DFT results

[DFT-r2SCAN] titanium mononitride (space group Fm-3m), Al in solid solution, chemical potentials bounded by the elemental phases or spontaneous vacancy formation, competing compounds not considered (remark: not checked against measurements): equilibrium activation energy of diffusion as an interstitial, from its most stable site (Ti-rich) = 9.32 eV, equilibrium activation energy of diffusion as an interstitial, from its most stable site (N-rich) = 11.54 eV
[r2SCAN on r2SCAN+rVV10 geometries] organosilicate glass (SiCOH) with CH2 as a quarter of its bridges (modelled as Si32C16O48H32), reaction Si-O + HF → Si-F + H-O of one molecule with one Si-O bond, at one 1.63 Å bond picked as typical, with the attacked Si bonded to 4 O, and the leaving O to 2 Si at an angle of 128° to the bond (remark: not checked against measurements; the glass is a bond-switching model): energy of the molecule beside the bond before it reacts (relative to the free gas and the empty glass) = -0.32 eV
[r2SCAN-D4//ωB97X-D3(BJ)] the gas-phase dissociative electron attachment e⁻ + SeCl(SMe) → Se(SMe) + Cl⁻ (remark: not checked against measurements): thermochemical threshold energy at 0 K = -1.20 eV
[PBE0-D3(BJ)] the gas-phase reaction [Sc(vinyl)3]2 → 2 Sc(vinyl)3 (remark: not checked against measurements): dissociation enthalpy at 298 K = 177.1 kJ/mol, reaction entropy at 298 K and 1 bar = 224 J/(mol K)
[DFT-HSE06] β-Si3N4 (space group P63/m), Re on Si's site, net spin 0 μB at charge -1 and 1 μB at charge -2, in a metastable form at charge -2 (remark: one charge is never the lowest (negative U)): transition level above valence band (-1/-2) = 4.99 eV, transition level below conduction band (-1/-2) = 0.78 eV
[ωB97X-D3(BJ)] gaseous TaF5(SMe2)⁻, doublet, anion of: (dimethyl sulfide)pentafluorotantalum: highest Hirshfeld spin population on one F atom = 0.06, Hirshfeld spin population on the dimethyl sulfide ligand = 0.11
[DFT-r2SCAN] Ru on Zr's site in amorphous Zr41Si11N48, mean over sites (remark: not checked against measurements; a learned potential made the glass): substitution energy (against bulk Ru and bulk Zr) = 3.98 eV
[B2GP-PLYP-D3(BJ)//ωB97X-D3(BJ)] gaseous Fe(CO)4, name: tetracarbonyliron (remark: this method's mean absolute error is over its lab check's limit; a ground state's spin is unsure; spin-contaminated): adiabatic ionization energy = 7.56 eV
[ωB97X-D3(BJ)] gaseous GaBr3(NCMe)⁻, doublet, in loosely held pieces, anion of: (acetonitrile)tribromogallium: zero-point energy = 1.323 eV
[PBE0-D3(BJ) on r2SCAN+rVV10 geometries] amorphous phase of Si2N2O, reaction Si-O + HF → Si-F + H-O of one molecule with one Si-O bond, one bond selected for low ETS, r = 1.63 Å, θ(Si–O–Si) = 122°, nearest neighbors of attacked Si: 3 O and 1 N, of leaving O: 2 Si (remark: the same calculation in r2SCAN+rVV10 missed its lab check on reaction energies; a learned potential made the glass; the attacked bond doesn't fully break): reaction energy (from the free gas and the empty glass, negative if favourable) = -0.64 eV
[B2GP-PLYP-D3(BJ)//ωB97X-D3(BJ)] gaseous Si(NMe2)(OMe)3, name: (dimethylamino)trimethoxysilane (remark: not checked against measurements): vertical ionization energy = 8.41 eV, adiabatic ionization energy = 7.64 eV
[optB88-vdW//rev-vdW-DF2] SiCl2 adsorbed on Si-terminated tetragonal MoSi2(112) (remark: the same calculation in rev-vdW-DF2 missed its lab check on binding energies): harmonic free energy of adsorption at 10 Pa (200 °C) = -0.78 eV, harmonic free energy of adsorption at 10 Pa (300 °C) = -0.52 eV, harmonic free energy of adsorption at 10 Pa (400 °C) = -0.26 eV
[optB88-vdW//r2SCAN+rVV10] hydroxylated wurtzite ZnO(0001), with 5.6 bridging OH per nm², reaction O-H* + Hf(NMe2)4 → O-Hf(NMe2)3* + HNMe2 (Hf(NMe2)4 = tetrakis(dimethylamido)hafnium), 1.08 nm² cell (remark: r2SCAN+rVV10 missed its lab check on barriers; crowded by its periodic images; the polar slab has an unscreened field): transition-state energy (relative to the separated reactants) = -2.89 eV
[RPBE] ruthenium monoaluminide (space group Pm-3m), (001)[100] shear loading, all other σij = 0 (remark: past the first instability in r2SCAN): true shear stress (at 17.5% shear strain) = 17.4 GPa, true shear stress (at 21% shear strain) = 19.1 GPa, true shear stress (at 24.5% shear strain) = 20.3 GPa, true shear stress (at 28% shear strain) = 20.7 GPa, true shear stress (at 29.8% shear strain) = 20.7 GPa, true shear stress (at 31.5% shear strain) = 19.8 GPa
[DD-r2SCAN] beta-gallia (space group C2/m), Sn–vacancy defect pair (SnGa–VGa), charge-state-specific ground-state geometry (remark: the supercell may bias an open shell's anisotropy; not checked against measurements): slope of the formation energy with tensile biaxial strain in the (001) plane (charge 0) = 27 meV/%, slope of the formation energy with tensile strain under uniaxial stress along [100] (charge 0) = -40 meV/%
[DFT-PBEsol] H-saturated Si(100)-2×1 (two H per dimer, one on each Si), band of the bend of CH bonded to two C and Hf (mixed with the C-C stretch of CH bonded to two C and Hf; the highest in wavenumber of 6 such; 2 modes per cell) at the reacting site after the step Si-H* + HfCp(NMe2)3 → Si-Hf(C5H5)(NMe2)2* + HNMe2, simulation cell of 1.2 nm² (remark: not checked against measurements; the product may have lower forms): infrared intensity (per cell, field normal to the surface) = 2.0 km/mol
[ωB97X-D3(BJ)] gas-phase metathesis of WCl6 with SiH3N(CH3)2 to form W(N(CH3)2)Cl5 and SiH3Cl: W-Cl distance (reacting bond in the first reactant) = 2.27 Å, W-Cl Mayer bond order (reacting bond in the first reactant) = 1.17, Hirshfeld charge on the W in the first reactant = 0.57 e, Si-N distance (reacting bond in the second reactant) = 1.72 Å, Si-N Mayer bond order (reacting bond in the second reactant) = 1.11, Hirshfeld charge on the Si in the second reactant = 0.34 e
[HSE06 on r2SCAN geometries] amorphous InGaZnO4 cooled from the melt at 270 K/ps, O atom (bonded to 2 In and 2 Ga; 3.30 Å from the defect) at an O vacancy holding two H (charge +2; as one H on metal and a hydroxyl; the missing O was bonded to 1 In, 1 Ga and 2 Zn; nearest metals Ga at 1.8 Å, Zn at 2.1 Å, In at 2.3 Å, Zn at 2.5 Å and Zn at 3.3 Å) (remark: such values missed their lab check; a learned potential made the glass): quadrupole coupling C_Q of ¹⁷O = 2.68 MHz
[RPBE on r2SCAN+rVV10 geometries] single W atom on suspended pristine single-layer 1H-WSe2, 2% biaxial tension applied (remark: not checked against measurements; the top is a crossing of two electronic states; assumes that the spin changes freely; a lower state that displaces an atom of the sheet isn't counted): barrier to pass through the sheet from its deepest site = 2.50 eV
[optB88-vdW//rev-vdW-DF2] bond-breaking step that turns adsorbed Al(CH3)I2 into adsorbed Al(CH3)I plus iodine adatom on Al/Sc-terminated Al3Sc(111) (remark: the same calculation in rev-vdW-DF2 missed its lab check): activation barrier from the adsorbed reactant = 0.05 eV, energy of the transition state relative to the gas-phase reactant = -2.18 eV
[PBE0-D3(BJ)] gaseous ScCp2(SiH3): shortest Sc-C distance (centre to ligand) = 2.443 Å, longest Sc-C distance (centre to ligand) = 2.456 Å, Sc-Si distance (centre to ligand) = 2.734 Å, intrinsic atomic orbital charge on the central Sc = 1.22 e, Bader charge on the central Sc = 1.75 e
[r2SCAN+rVV10 + transition-state theory with a kT/h prefactor] regular Al-O bond near the interface of Al2O3 on Al0.25Ga0.75N(0001), 1.6 Å into the amorphous Al2O3 from interface 1, the Ga face, (0001), of Al0.25Ga0.75N against Al2O3, total charge 0, reaction: Al-O + H2 → Al-H + H-O (remark: one path at one site in one model; not checked against measurements): log10 of the zero-point-corrected forward rate per second (at 125 °C) = 8.3, log10 of the zero-point-corrected forward rate per second (at 400 °C) = 10.4
[detailed balance with unit sticking on rev-vdW-DF2] EtCpH adsorbed on Co(0001), EtCpH: 1-ethylcyclopentadiene (remark: this method missed its lab check on binding energies): log10 of the desorption rate constant in s⁻¹ (200 °C) = -0.2, log10 of the desorption rate constant in s⁻¹ (300 °C) = 3.0, log10 of the desorption rate constant in s⁻¹ (400 °C) = 5.3
[r2SCAN+rVV10] polar orthorhombic ZrO2 (space group 29) with a cation-site Si fraction of 6.25%, (001) epitaxial film, -3% biaxial strain, alloy modeled by one Zr30Si2O64 SQS, polarization reversal of 32 formula units along the lowest path found without constraints (remark: not checked against measurements; the path passes a structure below both polar states): switching barrier = 16.7 meV per formula unit
[r2SCAN-D4/SMD//B3LYP-D4] aqueous cleavage of the Sn-O bond of Sn(OH)3-OZn(OH)(H2O)2 (a cluster model of an oxide of In, Ga, Zn or Sn, such as IGZO or ITO) by H3PO4, with 3 extra explicit water molecules and 1 M etchant, route where the new group first attaches to the metal (remark: this method missed its lab check; includes the metal's uptake of water; the metal may hold too few waters; forms with a further bridge, which can be much lower, were left out): Gibbs energy of the reactant complex relative to the separated reactants (25 °C) = -118.8 kJ/mol, Gibbs energy of the first intermediate relative to the separated reactants (with the bond whole and a new group other than water on the metal, 25 °C) = -148.0 kJ/mol, Gibbs energy of the second intermediate relative to the separated reactants (with the bond whole and a new group other than water on the metal, 25 °C) = -120.6 kJ/mol, Gibbs energy of the third transition state relative to the separated reactants (Sn-O breaks, 25 °C) = -102.3 kJ/mol, Gibbs energy of the product complex relative to the separated reactants (25 °C) = -109.3 kJ/mol
[rev-vdW-DF2] the reaction CHC(O)O* → CO2* + CH* on Rh(211) (remark: this method missed its lab check): activation barrier from the adsorbed reactant = 0.69 eV
[r2SCAN+rVV10] Hf0.5Zr0.5O2 in the monoclinic P21/c phase with cation-site fractions of 6.25% Al and 3.12% Ge and a compensating O-site vacancy fraction of 1.56%, stress-free, Zr15Hf14Al2GeO63 SQS supercell, one configuration (remark: not checked against measurements): energy relative to the polar Pca21 phase = -23.6 meV per formula unit
[r2SCAN+rVV10] O-substituted wurtzite AlN (anion-site fraction 6.25%) with compensating cation vacancies (cation-site fraction 2.08%), film orientation: (0001), biaxial strain: -2%, cell: Al47N45O3: volume per cation site = 20.10 Å³, c/a ratio = 1.649, mean internal parameter u = 0.3768, mean in-plane stress (positive if tensile) = -10.1 GPa
[r2SCAN+rVV10] bare (110) surface of rutile TiO2, etch step Br2(g) → Br (on 1 O) + Br (on 1 Ti) (Br2 breaking its Br-Br bond), cell area 1.15 nm² (remark: not checked against measurements; sensitive to the slab's thickness): adsorption energy before reaction (negative if bound) = -0.69 eV, reaction energy (from the separated reactants to the product) = -0.40 eV
[CCSD(T)//ωB97X-D3(BJ)] EI fragmentation pathway ReH + e⁻ → Re⁺ + H + 2e⁻ (gas phase) (remark: not checked against measurements): thermochemical threshold energy at 0 K = 9.73 eV
[ωB97X-D3(BJ)] gaseous MoCp2Cl2⁻, doublet, in loosely held pieces, anion of: dichlorobis(cyclopentadienyl)molybdenum: zero-point energy = 4.702 eV
[PBEsol ΔSCF on r2SCAN+rVV10 geometries] hydroxylated (-111) face of monoclinic-phase ZrO2 bearing 4.5 bridging OH groups per square nanometer, surface Zr atom (bonded to 6 O, and to S of the adsorbate; 1.2 Å below the adsorbate-free surface's top heavy atom) beside reacted PhSH (split into C6H5S (on Zr) and H (on O)), areal coverage of 0.75 per square nanometer (remark: its lab check passed, but had no case like this; its calibration, in a metal, may not carry over; other products may be lower; less sure for a transition metal in a compound): core-level Zr 3d5/2 binding energy (from the vacuum level of the adsorbate-free surface, calibrated to one measured line) = 185.77 eV